Computed values

r²SCAN+U gives orthorhombic CuNi₃O₄ (Cmmm) a density of 6.79 g cm⁻³ and a decomposition energy (negative if stable) of 35 meV atom⁻¹. r²SCAN+U gives cubic PbCu₆O₈ (Fm-3m) a density of 5.99 g cm⁻³ and a decomposition energy (negative if stable) of 22 meV atom⁻¹. Experimentally, PbCu6O8 (Fm-3m) has a density of 6.1 g/cm³ (murdochite, calculated from unit cell, X-ray). r²SCAN+rVV10 predicts that monoclinic TiTeSe₂O₈ (C2/c) has a density of 4.57 g cm⁻³, a decomposition energy (negative if stable) of 21 meV atom⁻¹ and a cohesive energy of 4.49 eV per atom. r²SCAN+U predicts that monoclinic Na₂PbNiO₄ (C2/c) has a density of 6.62 g cm⁻³ and a decomposition energy (negative if stable) of 47 meV atom⁻¹.